Calculated properties

AlF2 adsorbed on W(110)
functional: rev-vdW-DF2
shortest adsorbate-to-substrate Al–W bond distance: 2.61 angstrom
shortest adsorbate-to-substrate F–W bond distance: 2.22 angstrom
largest Al-F bond length inside the adsorbate: 1.77 angstrom